Simulation summary

Calculations on In4 Mg1 O8 Zn1 [Amm2] with DFT (PBEsol) yield a volume of 11.7 Å³ per atom.

With PET-OMAD-S (machine-learned potential), we obtain for Au1 Hf3 [P4/mmm] a volume of 20.2 Å³ per atom.

With PET-OMat-S (machine-learned potential), we obtain for Cd1 In4 P4 S1 [R3m] (-1% (0001) biaxial strain) an energy relative to the unstrained cell of 2.104 meV/atom and a mean in-plane stress, positive in tension of -1.265 GPa.

With PET-OMat-S (machine-learned potential), we obtain for Cd1 O6 Pb1 Te1 [P312] an elastic constant C44 of 42.60 GPa, a Poisson's ratio (Hill average) of 0.296, a longitudinal speed of sound in a polycrystal of 4.584 km/s, a transverse speed of sound in a polycrystal of 2.467 km/s and an elastic Debye temperature of 342.7 K.

Calculations on Al6 Fe1 Ge2 [P-62m] with HSE06 hybrid DFT yield a density of states within about 0.2 eV of the Fermi level of 0.220 states/eV per atom, a shear modulus (Hill average) of 52.98 GPa, a Young's modulus (Hill average) of 133.9 GPa, an elastic constant C11 of 189.8 GPa, an elastic constant C12 of 75.61 GPa and an elastic constant C13 of 43.49 GPa.

Calculations on Cu7 Sb1 [Fm-3m] with SevenNet-0 (machine-learned potential) yield a longitudinal speed of sound in a polycrystal of 4.288 km/s, a transverse speed of sound in a polycrystal of 1.864 km/s and an elastic Debye temperature of 264.7 K.

Calculations on Bi1 Ca1 P1 Sr2 [P4/mmm] with HSE06 hybrid DFT yield a lattice constant a of 5.752 Å, a lattice constant c of 5.427 Å, a density of 4.210 g/cm³, a mean distance to the nearest neighbour of 3.027 Å, a shortest distance from Ca to its first shell of neighbours of 2.713 Å and a longest distance from Ca to its first shell of neighbours of 2.713 Å.

With r2SCAN meta-GGA, we obtain for Ag2 Au1 Sn3 [P63/mmc] (keeping the AuCu2Sn3 lattice) a mean distance to the nearest neighbour of 2.672 Å and a mean distance from the Ag site to its 8 nearest neighbours of 2.721 Å.

Calculations on Sc2Ni4AlSi3 [P-4m2] with PET-OMat-S (machine-learned potential) yield a bulk modulus of 139 GPa.

Calculations on Fe6 Ga1 Mg1 [P4/mmm] with r2SCAN meta-GGA yield a volume of 12.6 Å³ per atom.

With r2SCAN meta-GGA, we obtain for Cu6 Ta1 Te8 V1 [P-4m2] (+3% (110) biaxial strain) a calculated band gap of 0.75 eV.

Calculations on B2 Co4 Nb1 [Cmmm] (ferromagnetically ordered) with HSE06 hybrid DFT yield a calculated band gap of 0.00 eV.

Experimentally, MgGeO3 (phase not stated) has a formation enthalpy of -1208.3 kJ/mol (298 K). Calculations on magnesium metagermanate (MgGeO3) [R3] (R3 ordered phase, 62% dissimilar pairs) with DFT (PBEsol) yield a formation energy of -2.13 eV per atom.

Calculations on Ce1 In1 Zn1 [P63/mmc] (+1.5% (11-20) biaxial strain) with HSE06 hybrid DFT yield a calculated band gap of 0.00 eV.

Calculations on Co1 Mo1 Ru3 Ti3 [P4mm] with DFT-LDA yield a density of states within about 0.2 eV of the Fermi level of 0.772 states/eV per atom, a spin polarisation near the Fermi level of -5.70 % and a largest spin moment on one atom of 1.138 μB.

With r2SCAN meta-GGA, we obtain for VNi7 [P-6m2] a volume of 10.6 Å³ per atom.

Calculations on Na2LiFeH6 [P-3m1] (spins parallel) with LDA (VWN) yield a density of states within about 0.4 eV of the Fermi level of 0.392 states/eV per atom, a spin polarisation near the Fermi level of -99.22 % and a largest spin moment on one atom of 1.012 μB.

Calculations on TaIr2Co [Amm2] with MACE-MPA-0 (machine-learned potential) yield a shear modulus (Hill average) of 143.8 GPa, a Young's modulus (Hill average) of 374.9 GPa, a Poisson's ratio (Hill average) of 0.304, a longitudinal speed of sound in a polycrystal of 5.290 km/s, a transverse speed of sound in a polycrystal of 2.807 km/s and an elastic Debye temperature of 385.6 K.

Calculations on Au2 Mn1 Sn1 [Fm-3m] with MS1 yield a magnetic moment of 1.08 μB per atom.

Calculations on V10FeCo [I4/mmm] with r2SCAN meta-GGA (remark: doubtful) yield a density of states within about 0.4 eV of the Fermi level of 1.010 states/eV per atom, a spin polarisation near the Fermi level of -12.09 % and a largest spin moment on one atom of 1.852 μB.

With PET-OMat-S (machine-learned potential), we obtain for Al1 Fe2 Rh2 Si1 Ti2 [P-4m2] (keeping the Ti2Fe2Rh2GaAl lattice) a bulk modulus of 192 GPa.

With r2SCAN meta-GGA, we obtain for S1 Se7 Ti1 Zr3 [P3m1] a calculated band gap of 0.28 eV.

With r2SCAN meta-GGA, we obtain for Al2 As1 In3 N4 [Imm2] a density of 5.704 g/cm³, a mean distance to the nearest neighbour of 2.077 Å, a lattice constant a of 3.425 Å, a lattice constant b of 3.579 Å, a lattice constant c of 25.14 Å and a mean distance from the N site to its 4 nearest neighbours of 2.094 Å.

With HSE06 hybrid DFT, we obtain for MnFe7 [Fm-3m] a magnetic moment of 3.18 μB per atom.